Simulation summary

tetragonal Ir3Pd3Ta2Mg4 [P4/mmm]
functional: HSE
bulk modulus B: 136 GPa

trigonal Cr6O [P-31m]
functional: PET-OMat-S (machine-learned potential)
bulk modulus B: 49 GPa

tetragonal Al3CoAg2 [P4/mmm]
functional: r²SCAN
bulk modulus B: 127 GPa

orthorhombic PdCs2O2 [Immm]
functional: GGA-PBEsol
bulk modulus B: 58 GPa

PtCu3Al4 [Im-3m]
functional: r²SCAN
bulk modulus B: 155 GPa

trigonal ZrHf3N2Te2 [P3m1]
functional: GGA-PBEsol
bulk modulus B: 156 GPa

rhombohedral CdHgSTe [R3m]
functional: GGA-PBEsol
bulk modulus B: 48 GPa

tetragonal PtPdYb2Sb2 [P-4m2]
functional: GGA-PBEsol
bulk modulus B: 91 GPa

tetragonal AgLaCa [I4mm], lattice fixed to that of CaLaZn
functional: SevenNet-l3i5 (machine-learned potential)
bulk modulus B: 34 GPa

rhombohedral In2BaO4 [R-3m]
functional: rev-vdW-DF2
bulk modulus B: 90 GPa

LaNiSn [P63/mmc]
functional: PET-OMat-S (machine-learned potential)
bulk modulus B: 64 GPa

trigonal Cu2CaBaAs2 [P-3m1]
functional: PET-OMAD-S (machine-learned potential)
bulk modulus B: 61 GPa